Computed values

At the DD-PBE0 on HSE06 geometries level, the P–Ti complex (PC–TiSi) in 4H-SiC (4H polytype, charge 0, spin 1/2, on the quasi-cubic site of C and the quasi-cubic site of Si, about Cs symmetry, nucleus: C with 3 Si at 1.83 to 1.86 Å and 1 Ti at 1.97 Å, 1.97 Å from the atom with the most spin) (remark: not fully relaxed) shows an isotropic ¹³C hyperfine coupling a of -8.36 MHz, an axial ¹³C hyperfine coupling b (A∥ = a + 2b) of 0.73 MHz and a net spin on the atom (in its Voronoi cell) of -0.007 electrons.
At the HSE06 hybrid DFT level, N on C's site next to S on C's site in C in Fd-3m (charge 0, spin 1/2, about Cs symmetry, nucleus: C with 3 C at 1.50 to 1.54 Å and 1 S at 1.68 Å, 1.68 Å from the atom with the most spin, mean of 2 alike) (remark: this charge is never the stable one) shows an isotropic ¹³C hyperfine coupling a of 60.6 MHz, an axial ¹³C hyperfine coupling b (A∥ = a + 2b) of 3.36 MHz, a net spin on the atom (in its Voronoi cell) of 0.043 electrons, a net s spin on the atom (in its PAW sphere) of 0.007 electrons and a net p spin on the atom (in its PAW sphere) of 0.011 electrons.